According to r2SCAN+rVV10, K2BeI4 [P21/m] has a nearest neighbours (Be–I) of 2.42 Å and a nearest neighbours (K–I) of 3.44 Å.
At the r²SCAN level, Li<sub>2</sub>SrSnS<sub>4</sub> [I-42m] (calculated at 600 K) shows a frequency below which heat is carried in 100 nm grains (50%) of 59 cm-1 and a frequency below which heat is carried in 100 nm grains (90%) of 171 cm-1.
At the r²SCAN level, Ca<sub>3</sub>C<sub>3</sub>Se [P1] (calculated at 300 K) shows a lattice thermal conductivity (a) of 3.0 W/(m K), a lattice thermal conductivity (b) of 2.8 W/(m K) and a lattice thermal conductivity (c) of 3.1 W/(m K).
According to r2SCAN+rVV10 and PBEsol+U, Mg<sub>3</sub>MnTe<sub>4</sub> [P-4m2] has an elastic constant (C11) of 60.2 GPa, an elastic constant (C12) of 24.1 GPa, an elastic constant (C13) of 34.5 GPa, an elastic constant (C33) of 49.9 GPa, an elastic constant (C44) of 18.0 GPa and an elastic constant (C66) of 7.7 GPa.
According to r²SCAN, Mg<sub>3</sub>BN<sub>3</sub> [P4/mmm] (remark: By 300 K the gap moves by over half of itself, which is too much for a theory of second order) has a mean electronic permittivity of 4.70, a mean static permittivity of 13.4, a mean polar phonon of 67 meV and a mean phonon of 58 meV.
At the r²SCAN level, Ba3Ga10GeO20 [C2/m] (remark: without LO-TO splitting) shows a highest zone-center phonon of 825 cm⁻¹.
At the r²SCAN level, the 1s core orbital of oxygen in monoclinic SrBiO<sub>3</sub> (reference: IrO2, in space group 136) shows a binding energy from the valence band top of 528.38 eV, a binding energy shift of -1.62 eV, an initial state part of the shift of -2.37 eV and a screening part of the shift of 0.75 eV.
At the r²SCAN level, ordered inverse spinel MgIn<sub>2</sub>O<sub>4</sub> [P4<sub>1</sub>22] shows an elastic constant (C11) of 248 GPa, an elastic constant (C12) of 85.4 GPa, an elastic constant (C13) of 133 GPa, an elastic constant (C33) of 204 GPa, an elastic constant (C44) of 82.5 GPa and an elastic constant (C66) of 34.3 GPa.